DFT results

| Formula | Symmetry | Case | Method | Remark | Result |
|---|---|---|---|---|---|
| (010)-oriented β-Ga2O3 with a hydroxylated surface, 5.8 terminal and 5.8 bridge-bonded OH per nm² | - | reaction O-GaEt2* + N2O → O-GaEt(OEt)* + N2 (oxidant's insertion; following O-H* + GaEt3 → O-GaEt2* + C2H6; the grafted Ga is bonded to one O and one OH of the surface), 1.37 nm² cell | rev-vdW-DF2//r2SCAN+rVV10 | not checked against measurements | barrier height referenced to the adsorbed state 1.87 eV; ΔETS with reactants at infinite separation as reference 1.58 eV; ΔE‡_rev (adsorbed products) 4.78 eV; Ea,overall incl. desorption (largest energy increase from any state to a later one) 1.87 eV |
| saddle point for F migration into the Rh(100) surface | - | the most weakly bound atom of an adsorbed layer of 10.4 F atoms/nm² (6 per cell), with the others left on the surface, between its most stable site up to 2.15 Å deep and that 2.15 to 4.3 Å deep | rev-vdW-DF2 | the saddle leads to a state with a displaced host atom; the saddle leads to a state with another adatom moved | perpendicular height of fluorine measured from the outermost atoms of the clean surface -0.78 Å; r(F–nearest Rh) 2.01 Å; shortest distance from this fluorine atom to another fluorine atom of the layer 3.78 Å; Bader charge on F -0.63 e |
| intermediate of the gas-phase ligand exchange MnCp2 + AlCl3 → MnCpCl + AlCpCl2 | - | sextet, with both the old and the new bonds | ωB97X-D3(BJ) | - | additional inter-reactant Mn–Cl bond distance 2.61 Å; order of the additional manganese-chlorine bond between the two reacting species from Mayer analysis 0.37; Hirshfeld partial charge summed over the first reactant's atoms 0.11 e; fragment spin population of reactant 1 4.84 |
| YCoSi2 | Cmcm | - | r2SCAN + Boltzmann transport | this method missed its lab check | electron-phonon resistivity at 373 K along [100] 26.8 micro-ohm cm; electrical resistivity due to phonon scattering at 373 K, current along b 94.1 micro-ohm cm; electron-phonon resistivity at 373 K along [001] 20.4 micro-ohm cm; orientationally averaged phonon-limited resistivity at 373 K 30.9 micro-ohm cm |
| CCH2CHCCCHCHC adsorbate on Ir(100) | - | - | rev-vdW-DF2 | - | q_Bader(ads) -0.88 e; work-function difference between the surface with and without the adsorbate, one adsorbate per 1.19 nm² -1.10 eV; highest harmonic vibrational frequency of the adsorbate 3053 cm^-1 |
| cubic TiN | Fm-3m | random distribution of F on the N sublattice, 2.9 per 100 lattice sites, or 6% of the N sites, atoms at rest, averaged over directions | PBEsol + Kubo-Greenwood | - | ρ_res 34.9 micro-ohm cm; ratio of residual resistivity ρ0 to defect content 12 μΩ cm per % of sites |
| amorphous In-Zn-O with In:Zn = 1:2 | - | O atom (bonded to 3 In and 1 Zn at 1.89 to 2.36 Å), defect-free, quenched sample 5 | r2SCAN with semicore states | such values missed their lab check; a learned potential made the glass | oxygen-17 quadrupolar coupling C_Q 1.28 MHz |
| c-Si | - | tin substitutional paired with a chromium interstitial defect, charge +1, spin 5/2, about C2v symmetry, nucleus: Si with 4 Si at 2.34 to 2.36 Å, 4.54 Å from the atom with the most spin, mean of 4 alike | DFT-HSE06 | the isotropic part lacks core polarization | ²⁹Si a_iso -2.52 MHz; anisotropic part b of the silicon-29 hyperfine interaction (where A∥ = a + 2b) -0.21 MHz |
| layered hexagonal (held flat) Al0.75Sc0.25N with Zn on 8.33% of the cation sites and Ti on 8.33% of the cation sites | - | stress-free, one quasi-random Al28Sc12Ti4Zn4N48 cell | DFT-PBEsol | not checked against measurements | energy referenced to the wurtzite polymorph 41.8 meV per formula unit |
| monoclinic ZrO2 | - | strontium on the zirconium site paired with tantalum on the zirconium site, charge 0, spin 1/2, about C1 symmetry, nucleus: Zr with 7 O at 2.04 to 2.31 Å, 3.91 Å from the atom with the most spin | PBEsol on HSE06 geometries | this charge is never the stable one; the isotropic part lacks core polarization | axial hyperfine parameter b of ⁹¹Zr (defined by A∥ = a + 2b) -4.05 MHz |
| inward diffusion of N at the Ni/Si-terminated NiSi(010) surface | - | axes b < a < c, the most weakly bound atom of an adsorbed layer of 5.2 N atoms/nm² (3 per cell), with the others left on the surface, from its most stable site on the surface to that up to 2.15 Å deep | RPBE + harmonic transition-state theory on rescaled rev-vdW-DF2 geometries and vibrations | not checked against measurements | common logarithm of the first-order rate constant (s⁻¹) at 200 °C -12.3; common logarithm of the first-order rate constant (s⁻¹) at 300 °C -7.8; common logarithm of the first-order rate constant (s⁻¹) at 400 °C -4.7 |
| amorphous In-Zn-O with In:Zn = 2:1 | - | O atom (bonded to 3 In; 3.50 Å from the defect) at an O vacancy with one H 4.4 Å away (charge -1; as H on metal; the missing O was bonded to 2 In and 2 Zn; the metals nearest to the vacant site are In at 1.8 Å, In at 2.0 Å, Zn at 2.2 Å, Zn at 3.2 Å and In at 3.5 Å) | LAK on r2SCAN geometries | such values missed their lab check; a learned potential made the glass; the structure isn't a minimum in HSE06; it may ionize in a larger cell; metals trap two of the electrons, and in HSE06 such forms are almost never as stable as charge +1 | oxygen-17 quadrupolar coupling C_Q 4.66 MHz |
| α-cristobalite SiO2(101) with 4.9 single silanols per nm² | - | band of the Si-O stretch of OH bonded to Si (the lower in wavenumber of 2 such; one mode per cell) at the reacting site after the step Mg-O-H* + Hf(NMe2)4 → Mg-O-Hf(NMe2)3* + HNMe2 (earlier: MgCp2 binds at O-H and loses Cp as CpH, then H2O replaces the grafted group's Cp with OH, releasing CpH), 1.6 nm² cell | r2SCAN+rVV10 | the product may have lower forms | average length of the stretching bonds 1.629 Å; bond-projected interatomic force constant in Cartesian coordinates 26.2 eV/Å² |
| amorphous In-Ga-Zn-O (In:Ga:Zn = 2:1:3) | - | O atom (bonded to 1 In and 2 Zn; 3.55 Å from the defect) at interstitial H (charge -1; as H on metal; nearest metals Ga at 1.6 Å, In at 2.1 Å, In at 2.9 Å, Zn at 3.4 Å and Ga at 3.7 Å) | DFT-r2SCAN | such values missed their lab check; a learned potential made the glass; usually not the lowest form at this charge; includes a lasting rearrangement of the glass | oxygen-17 quadrupolar coupling C_Q 3.70 MHz; electric-field-gradient (EFG) asymmetry η 0.65 |
| amorphous In-Ga oxide (In:Ga = 1:5) | - | O atom (bonded to 3 Ga at 1.83 to 1.87 Å), defect-free, quenched sample 8 | r2SCAN with semicore states | such values missed their lab check; a learned potential made the glass | oxygen-17 quadrupolar coupling C_Q 5.59 MHz |
| fourth intermediate in the aqueous cleavage of the Si-N bond of Si(SiH3)2(NH2)-NHSiH3 (a cluster model of silicon-rich nitride) by HF2⁻ | - | 3 further explicit waters, etchant at 1 mol/L, associative path; at this point: adduct | ωB97M-V/SMD//B3LYP-D4 | - | Wiberg bond index of the Si–N bond to the leaving group 0.35; intrinsic atomic orbital (IAO) charge on the Si center 1.21 e; IAO partial charge of the leaving nitrogen atom -0.91 e |